{"formula": "Sc,Nb-codoped polar orthorhombic HfO2 (Pca2₁) with 3.12% Sc and 3.12% Nb on the cation sites", "case": "zero external stress, one Hf30ScNbO64 SQS supercell, one domain, index 1 for the long axis and 3 for the polar axis, pointing along P relative to fluorite", "xc": "LDA", "remark": "not checked against measurements", "elastic stiffness C11 [GPa]": 427, "elastic stiffness C22 [GPa]": 416, "elastic stiffness C33 [GPa]": 400, "elastic stiffness C23 [GPa]": 139, "elastic stiffness C13 [GPa]": 133, "elastic stiffness C12 [GPa]": 171}
{"formula": "S_Cu at the (112)[1-10] symmetric tilt grain boundary in θ-CuAl2", "case": "1 solute atom per 0.83 nm²", "xc": "RPBE", "remark": "not checked against measurements; the solute relaxes over 1 Å off that site", "energy change on moving the solute from a substitutional site in bulk CuAl2 to the most stable segregation site [eV]": -0.90}